DFT results

Crystal & Method & Remark & Result \\
\hline
cubic hafnium oxide (111) grown on Ba$_4$Ta$_2$O$_9$(0001) & r2SCAN+rVV10 & - & interfacial work of separation 0.241 J/m2; minimum distance across the interface d$_{min}$ 3.21 Å; interfacial dipole shift -0.0188 eV \\
copper indium oxide (11-20)/Bi$_2$MoO$_6$(110) heterojunction & r2SCAN+rVV10 with HSE06 band edges & - & valence band discontinuity ΔE$_v$ (positive if higher in the film) 1.49 eV; conduction band discontinuity ΔE$_c$ (positive if higher in the film) 0.136 eV \\
iridium(110) grown on strontium orthotitanate (001), coincidence cell 2 & r2SCAN+rVV10 & this method failed a lab check: work of separation & interfacial work of separation 1.92 J/m2 \\
GaN/In0.0625Al0.3125Ga0.625N on GaN(10−10) & HSE06 + SOC & - & conduction band discontinuity ΔE$_c$ (positive if higher in the second layer) 0.144 eV; computed band gap of the first layer 3.22 eV; computed band gap of the second layer 3.43 eV \\